Computed values

The reaction [C2H3O2]* + Mo(cht)(CO)3 → [C2H3O2]Mo(cht)(CO)2* + CO (Mo(cht)(CO)3 = tricarbonyl(cycloheptatriene)molybdenum) at a full inhibitor layer of acetic acid (bound by AcOH + OH* → C2H3O2* + H2O; 3.4 per nm²) on amorphous SiO2 surface with an OH density of 4.1 nm⁻² (supercell area 1.45 nm², p_gas = 10 Pa) was studied in transition-state theory on HSE06-D3(BJ)//r2SCAN+rVV10 (remark: not checked against measurements; an unconfirmed saddle; one patch of a glass that a learned potential made; the slab has a lower form; with estimated vibrations), where its log10 of the site-normalized net reaction rate in s⁻¹ at 150 °C, with competing channels neglected equals -11.8, its log10 of the site-normalized net reaction rate in s⁻¹ at 250 °C, with competing channels neglected equals -9.7 and its log10 of the site-normalized net reaction rate in s⁻¹ at 350 °C, with competing channels neglected equals -8.3. Within transition-state theory on ωB97M-V//r2SCAN+rVV10, the reaction [CH3O3S]* + HfCl4 → Cl* + [CH3O3S]HfCl3 at a full inhibitor layer of methanesulfonic acid (bound by MeSO3H + NH2* → CH3SO3* + NH3; 3.4 per nm²), less one molecule per cell, on non-crystalline Si3N4 with 4.3 surface NH2 and 4.3 surface NH per square nanometer (supercell area 1.16 nm², p_gas = 10 Pa) (remark: not checked against measurements; its edge-sharing tetrahedra may be unusually reactive; one patch of a glass that a learned potential made; the slab has a lower form; with estimated vibrations) is found to have a log10 of the site-normalized net reaction rate in s⁻¹ at 150 °C, with competing channels neglected of -10.3, a log10 of the site-normalized net reaction rate in s⁻¹ at 250 °C, with competing channels neglected of -6.8 and a log10 of the site-normalized net reaction rate in s⁻¹ at 350 °C, with competing channels neglected of -5.8.